First-principles data

Crystal  Symmetry  Theory  Remark  Heat of formation [eV per atom]  lab value
zinc-blende GaSb  F-43m  PBE+D3(BJ)  -  -0.13  formation enthalpy = -43.9 kJ/mol, or -0.227 eV/atom (zincblende, 300 K)
PtAgSnSb  Pmn21  AM05  doubtful: it includes the strain energy of another functional's geometry  -0.16  -
Zr2WMo3N6 (zirconium tungsten molybdenum nitride)  P3m1, #156  GGA-PBEsol  -  -0.87  -
Ba2NaReO6 (barium sodium rhenium oxide)  Fm-3m, #225  r²SCAN  -  -2.55  -